Calculated properties

## CrPd14Sn (P4/mmm)
r2SCAN meta-GGA results
stiffness coefficient c11: 256 GPa
stiffness coefficient c12: 110 GPa
stiffness coefficient c13: 162 GPa
stiffness coefficient c33: 208 GPa
stiffness coefficient c44: 74.7 GPa
stiffness coefficient c66: 25.2 GPa

## CsNa2WBr8 (P-1)
r²SCAN+U+rVV10 results
m_n* at 4° to the bc-plane normal: 1.2 m₀
effective mass of electrons at an angle of 18° to the normal of the ab plane: 4.0 m₀
electron effective mass at 17° from the b axis: 35 m₀

## Ag3SnF7 (Cm)
r2SCAN meta-GGA results
electron occupation of the 2p subshell per fluorine atom: 5.6
fluorine 2p band centre (filled states only, valence band top at zero): -3.91 eV

## K3Ni2AsO6 (C2/m)
r²SCAN+U results
mean atomic volume: 12.0 Å^3/atom

## Y3Au4Ge4 (Immm)
r2SCAN meta-GGA results
color coordinate L*: 77
redness (a*): 0.00
CIE 1976 b* coordinate: 0.00
C* value in CIELAB color space: 0.00

## ordered Zr0.5Ti1.5As (I4mm)
r2SCAN meta-GGA results
shortest Ti–Ti distance: 2.64 Å
minimum titanium–arsenic bond distance d_min: 2.67 Å
minimum zirconium–arsenic bond distance d_min: 2.71 Å

## Rb3Na3MnBr8 (R-3m)
r²SCAN+U+rVV10 results
site-averaged Mn spin moment (incl. induced contributions): 5 Bohr magnetons

## K2TlBr3 (Immm)
r²SCAN+rVV10 results
minimum potassium–bromine bond distance d_min: 3.26 Å
minimum thallium–bromine bond distance d_min: 3.28 Å